At the DFT (r2SCAN) level, Zn2AuScO4 (P-3m1, No. 164) shows a density ρ of 7.09 g cm⁻³, an energy relative to the most stable decomposition products of 13 meV per atom and an atomization energy per atom of 4.75 eV per atom.
According to DFT (r2SCAN), LiTa3Os4 (I41/amd) has a density ρ of 17.88 g cm⁻³, an energy relative to the most stable decomposition products of 25 meV per atom, an atomization energy per atom of 7.61 eV per atom and a density of states at the Fermi level of 0.12 per eV per atom.
According to r2SCAN+rVV10, Sc2Zr3S9 (R-3m, No. 166) has a density ρ of 3.46 g cm⁻³, an energy relative to the most stable decomposition products of 24 meV per atom and an atomization energy per atom of 5.77 eV per atom.
According to DFT (r2SCAN), Ba3MoN4 (Pbca, No. 61) has a density ρ of 5.44 g cm⁻³, an energy relative to the most stable decomposition products of -62 meV per atom and an atomization energy per atom of 4.95 eV per atom.
At the r2SCANh level, Cu8HgCd15In7BS32 (P1, No. 1) shows a density ρ of 4.85 g cm⁻³ and an energy relative to the most stable decomposition products of 25 meV per atom.
According to r2SCAN+rVV10, ZnGa2SiAs4 (P-42m) has a density ρ of 5.06 g cm⁻³, an energy relative to the most stable decomposition products of 23 meV per atom and an atomization energy per atom of 3.43 eV per atom.
According to DFT (r2SCAN), Na3Li4SrAg2Mg2Te8 (C2/m) has a density ρ of 4.34 g cm⁻³, an energy relative to the most stable decomposition products of 28 meV per atom, an atomization energy per atom of 2.97 eV per atom and a density of states at the Fermi level of 0.37 per eV per atom.
At the DFT (r2SCAN) level, ZrNS (R-3m) shows a density ρ of 4.78 g cm⁻³, an atomization energy per atom of 5.74 eV per atom and a density of states at the Fermi level of 0.777 per eV per atom.